Simulation summary

Formula	Space group	Method	Imaginary part of the film's refractive index at 365 nm	Index of refraction of the film at 365 nm
As₂Mg	I4₁22	r2SCAN+rVV10 with the gap of HSE06, with independent particles	2.08	4.09
GaHo	Cmcm	r2SCAN, with independent particles	1.84	2.41